crystal & symmetry & system & method & computed smallest direct gap [eV] & lab value \\
\hline
Pb4SnTe5 & I4/mmm & (100) surface, 9.1 Å film & DFT (LDA) & 0.697 & Pb0.8Sn0.2Te (alloy, Fm-3m): band gap = 0.21 eV (300 K, p-type, electrolyte contact, near-surface region, capacitance-voltage extrapolation) \\
monoclinic Zn$_2$Sn$_2$GeO$_8$ (100) surface & C2/m, No. 12 & 15.6 Å film & DFT (r2SCAN) & 2.243 & - \\
cubic K$_2$GeF$_6$ (111) surface & Fm$\bar{3}$m, No. 225 & 14.2 Å film & TM & 6.207 & - \\
monoclinic Mg$_2$ZrO$_4$ (010) surface & C2/m, No. 12 & 8.3 Å film & hybrid DFT (HSE06) & 3.384 & - \\